We ran HSE06 on Nb_Hf in the TiN(001)–m-HfO₂(010)–TiN(001) capacitor stack with 3.7 surplus O per nm² (2.9 Å from the electrode's outer plane at interface 1, at a site bonded to 6 O, 9.4×10¹³ per cm²) (remark: one site in one model) and found that its number of Bader electrons that the electrode gains from the defect is 0.42 and its Bader charge of the Nb atom is 2.91 e.